r2SCAN+rVV10 gives chromium germanium tritelluride [R-3, no. 148] an elastic stiffness C15 of 4.7 GPa.
r²SCAN gives YFe2SiC [Cmcm] an elastic stiffness C44 of 64.9 GPa, an elastic stiffness C55 of 123 GPa and an elastic stiffness C66 of 84.8 GPa.
r²SCAN gives Zn4B2S6O25 [P-3, no. 147] an elastic stiffness C11 of 124 GPa, an elastic stiffness C12 of 19.9 GPa, an elastic stiffness C13 of 47.8 GPa, an elastic stiffness C33 of 126 GPa, an elastic stiffness C44 of 29.7 GPa and an elastic stiffness C14 of 1.2 GPa.
r2SCAN+U gives CoTe2O5 [Pbcn, no. 60] an elastic stiffness C44 of 34.1 GPa, an elastic stiffness C55 of 55.9 GPa and an elastic stiffness C66 of 27.7 GPa.